Calculated properties

According to r²SCAN+rVV10, LaOBr (001) [P4/nmm]/PbClF (001) [P4/nmm] has a work of separation of 0.472 J m-2, a smallest cross-interface atomic separation of 3.27 Å and an interfacial dipole shift of 0.0287 eV. According to r²SCAN+rVV10, NiGe (101) [Pnma]/TiO2 (110) [P4_2/mnm] (remark: this method failed a lab check: work of separation) has a work of separation of 0.983 J m-2.